DFT results

With r²SCAN+U, we obtain for Mn3FeO8 [P63mc] an electrons per atom (filled shells, Mn 3d) of 4.8, a band centre from the valence band top (filled shells, Mn 3d) of -4.07 eV, an electrons per atom (filled shells, Fe 3d) of 5.6, a band centre from the valence band top (filled shells, Fe 3d) of -5.70 eV, an electrons per atom (filled shells, O 2p) of 4.9 and a band centre from the valence band top (filled shells, O 2p) of -3.10 eV.
Calculations on Cu2Ge4TaZr [P4mm, #99] with r²SCAN yield an electrons per atom (filled shells, Ge 4s) of 1.4, a band centre from the Fermi level (filled shells, Ge 4s) of -9.23 eV, an electrons per atom (filled shells, Ge 4p) of 2.9 and a band centre from the Fermi level (filled shells, Ge 4p) of -3.78 eV.
With r²SCAN, we obtain for Co2RuZnN [P4/mmm] an electrons per atom (filled shells, Co 3d) of 7.8, a band centre from the Fermi level (filled shells, Co 3d) of -2.27 eV, an electrons per atom (filled shells, Ru 4d) of 7.4, a band centre from the Fermi level (filled shells, Ru 4d) of -2.79 eV, an electrons per atom (filled shells, Zn 3d) of 10 and a band centre from the Fermi level (filled shells, Zn 3d) of -7.21 eV.
Calculations on Cr3F9K [Amm2, #38] with r²SCAN+U yield an electrons per atom (filled shells, K 3p) of 6.0, a band centre from the Fermi level (filled shells, K 3p) of -15.37 eV, an electrons per atom (filled shells, Cr 3d) of 3.9, a band centre from the Fermi level (filled shells, Cr 3d) of -4.34 eV, an electrons per atom (filled shells, F 2p) of 5.7 and a band centre from the Fermi level (filled shells, F 2p) of -7.00 eV.